Simulation summary

Rb2HgH4 (space group Pnma), (001) face; r²SCAN; ionization energy: 4.15 eV